DFT results

Within r2SCAN+rVV10, In₃SnBi (space group C2/m, monoclinic) is found to have a states at Fermi level with spin-orbit coupling of 0.45 per eV per atom.
Within r2SCAN+rVV10, La6GeP2Te3 (space group C2/m) is found to have a states at Fermi level with spin-orbit coupling of 0.40 per eV per atom.
TaNiTe₂ (space group P3m1, trigonal) was studied in r2SCAN+rVV10, where its states at Fermi level with spin-orbit coupling equals 0.53 per eV per atom.
Within r2SCAN+rVV10, ThSiBr (space group P3̄m1, trigonal) is found to have a states at Fermi level with spin-orbit coupling of 0.26 per eV per atom.
Within r²SCAN, La5Pt2Sb (space group I4/mcm) is found to have a states at Fermi level with spin-orbit coupling of 0.84 per eV per atom.
Tl₂CeOs₃O₁₂ (space group R3̄m, rhombohedral) was studied in r²SCAN, where its states at Fermi level with spin-orbit coupling equals 0.39 per eV per atom.
Within r²SCAN, YSc₂Ir₃ (space group P4/mmm, tetragonal) is found to have a states at Fermi level with spin-orbit coupling of 0.29 per eV per atom and a cohesive energy with spin-orbit coupling of 6.20 eV/atom.
Within r²SCAN, Sr2Pt3GeSi4 (space group P-4m2) is found to have a states at Fermi level with spin-orbit coupling of 0.37 per eV per atom.
FrIrO₃ (space group P6₃/mmc, hexagonal) was studied in r²SCAN, where its states at Fermi level with spin-orbit coupling equals 0.53 per eV per atom.
Within r²SCAN, Sr₄Pt₂Ag (space group Cm, monoclinic) is found to have a states at Fermi level with spin-orbit coupling of 0.35 per eV per atom.
Within r²SCAN, Pd₅SnSi (space group P4/mmm, tetragonal) is found to have a states at Fermi level with spin-orbit coupling of 0.15 per eV per atom.
Within r²SCAN, Nb₂WMo₂ (space group Cmcm, orthorhombic) is found to have a states at Fermi level with spin-orbit coupling of 0.52 per eV per atom.
Ca₂Au₆Zn₃ (space group R3̄c, rhombohedral) was studied in r²SCAN, where its states at Fermi level with spin-orbit coupling equals 0.32 per eV per atom.
V₃FePt₆ (space group P2₁/m, monoclinic) was studied in r²SCAN, where its states at Fermi level with spin-orbit coupling equals 0.66 per eV per atom and its cohesive energy with spin-orbit coupling equals 5.46 eV/atom.
Y₂PtCu (space group Pmc2₁, orthorhombic) was studied in r²SCAN, where its states at Fermi level with spin-orbit coupling equals 0.60 per eV per atom and its cohesive energy with spin-orbit coupling equals 5.12 eV/atom.
Within r²SCAN, Na₂BaAu₄ (space group I4/mmm, tetragonal) is found to have a states at Fermi level with spin-orbit coupling of 0.21 per eV per atom.